Calculated properties

DFT (r2SCAN) predicts that the N_C defect in hexagonal Ti3C2Si in P6_3/mmc (doped with 25% nitrogen) has a density of states within about 0.4 eV of the Fermi level of 0.335 states/eV per atom.
DFT (PBEsol) predicts that L10 MnGa(101) in P4/mmm (10.9 Å slab) has a calculated band gap of 0.00 eV.
PET-OMAD-S+D3(BJ) (machine-learned potential) predicts that CdPSe3 in R-3 has a bulk modulus of 38 GPa.
PET-OMAD-S (machine-learned potential) predicts that the N_C defect (site 3 of 5) in trigonal TaSi4C5 in P3m1 (1-in-20 replacement) has a substitution energy of -1.79 eV.
DFT (PBEsol) gives the (110) surface of TiMnZnPb in Pmm2 (9.4 Å film) (remark: doubtful) a density of states within about 0.2 eV of the Fermi level of 0.789 states/eV per atom, a spin polarisation near the Fermi level of -21.42 % and a largest spin moment on one atom of 3.161 μB.
DFT (PBEsol) gives the Al_Pb defect in rhombohedral Pb2SeTe in R-3m (1-in-14 replacement) (remark: doubtful) a substitution energy of 0.59 eV.
rev-vdW-DF2 gives monoclinic HfVSe4 in C2/m a net moment of 0.18 μB per atom.
DFT (PBE) gives the (11-20) surface of AgCuAl2 in R3m (8.6 Å film) a work function of 4.07 eV.
DFT (PBE) gives the S_Se⁰ defect (site 1 of 2) in hexagonal Zn3SSe2 in P6_3mc (36-atom host supercell) a mean outward shift of the defect site's first shell of neighbours of -0.091 Å and a largest shift of a host atom of 0.092 Å.
DFT (PBEsol) predicts that the Ti_i⁰ defect in tetragonal TiSb2 in I4/mcm (24-atom cell, Ti-rich growth conditions) has a defect formation energy of 3.00 eV.
DFT (PBE) predicts that cubic BaSrTi2O6 in Fm-3m (remark: doubtful) has an energy of formation of -3.12 eV per atom.
DFT (PBE) gives cubic IrCoAl2 in Fm-3m a density of states within about 0.2 eV of the Fermi level of 0.390 states/eV per atom and a mean Fermi velocity of 3.457 10⁵ m/s.